DFT results

chromium molybdenum oxide (CrMoO$_{6}$) [#6] / LDA+U (remark: doubtful: it relaxed to a cell whose proportions differ from the given one's by over 8%) / directionally averaged hole effective mass (harmonic mean) 2.391 m₀ / alloy formation enthalpy from the Ama2 parent compounds CrO$_{3}$ and MoO$_{3}$ 2.400 meV/atom
Zn2PBr [R3m], sheet, 2 layers / PBE+D3(BJ) / average distance from each atom to its closest neighbor 2.364 Å / thickness between the outermost atoms 10.45 Å / average interlayer spacing 6.815 Å